First-principles data

Task: estimate the vdW-DF2 result for Mn2Pd5Si (Pbam) (on the lattice of Mn2Ni5Si).
Answer: DOS within ~0.4 eV of EF 0.622 states/eV per atom, spin polarization P close to the Fermi level -38.46 % and largest on-site spin moment 3.481 μB

Q: What does rev-vdW-DF2 give for MoSeTe (P1)?
A: The E_form is -0.39 eV/atom.